First-principles data

r²SCAN run on Ti2NbAuC (P4/mmm) finished: resistivity times mean free path along worst axis = 19.1 ×10⁻¹⁶ Ω m², spin polarisation of current = -16 %
r²SCAN+U shifted to the HSE06 gap run on Na2AgCeBr6 (C2) finished: refractive index at 589 nm (at 32° from c) = 1.73, refractive index at 589 nm (at 12° from a) = 1.74, refractive index at 589 nm (along b) = 1.75
r²SCAN run on Ti12Nb6Ir (R-3) finished: resistivity times mean free path along worst axis = 38.2 ×10⁻¹⁶ Ω m²
r²SCAN+U run on TlPuSn2Br8 (P-1) finished: nearest neighbours (Sn–Br) = 2.69 Å, nearest neighbours (Pu–Br) = 2.89 Å, nearest neighbours (Tl–Br) = 3.26 Å
r²SCAN+U run on Ba2LaFe3O9 (P-3m1) finished: volume = 12.2 Å³/atom
r²SCAN+rVV10 run on La4GaTe3 (P2/c) finished: plasma frequency = 2.56 eV, rms Fermi velocity = 4.84 ×10⁵ m/s, resistivity times mean free path = 37.1 ×10⁻¹⁶ Ω m², lowest plasma frequency = 2.42 eV, highest plasma frequency = 2.68 eV, resistivity times mean free path along best axis = 34.1 ×10⁻¹⁶ Ω m²
r²SCAN+rVV10 shifted to the HSE06 gap run on Cs2AgLaBr6 (Fm-3m) finished: refractive index at long wavelengths = 1.80, electronic permittivity = 3.23, refractive index at 589 nm = 1.84, Abbe number = 31, onset of direct absorption at 1 per μm = 5.11 eV, calculated onset above band gap = 0.45 eV
r²SCAN+rVV10 run on NiPtSe4 (P2/m) finished: states at the Fermi level per eV per atom of its element (Ni 3d) = 0.44, states at the Fermi level per eV per atom of its element (Pt 5d) = 0.14, states at the Fermi level per eV per atom of its element (Se 4p) = 0.31